## NaSr2LaSe4 in P2/m, on the lattice of NaSr2LaS4
DFT (PBEsol) results
remark: without LO-TO splitting
highest zone-center phonon frequency: 212 cm-1

## K₂Na₂STe in P4mm, tetragonal
r2SCAN meta-GGA results
density: 2.592 g/cm³
mean distance to the nearest neighbour: 3.055 Å
lattice constant a: 4.813 Å
lattice constant c: 7.851 Å
mean distance from the K site to its first shell of neighbours: 3.685 Å

## KNa₂Au₃As₂ in R3̄m, rhombohedral
DFT (PBEsol) results
elastic constant C44: 17.11 GPa
Poisson's ratio (Hill average): 0.310
longitudinal speed of sound in a polycrystal: 2.701 km/s
transverse speed of sound in a polycrystal: 1.417 km/s
elastic Debye temperature: 164.8 K

## BeZnTe₂ in P4̄m2, tetragonal
SevenNet-0+D3(BJ) (machine-learned potential) results
energy of mixing from ZnTe and BeTe in the F-43m structure: 26.24 meV/atom

## A15 Mo₃Sn, +1.6% biaxial strain in the (110) plane
DFT (PBEsol) results
remark: without LO-TO splitting
highest zone-center phonon frequency: 239 cm-1

## Ba₃Au₂Zn₂As₄ in P3̄m1, trigonal, +3% uniaxial strain along [1-100], other dimensions held
SevenNet-l3i5 (machine-learned potential) results
lowest optical phonon at the zone centre (negative if imaginary): 27.06 cm⁻¹

## SrPbP in P4/nmm
HSE06 hybrid DFT results
remark: without LO-TO splitting
highest zone-center phonon frequency: 330 cm-1

## ScYPt₂ in P4/mmm, tetragonal
DFT (PBEsol) results
volume: 18.9 Å³/atom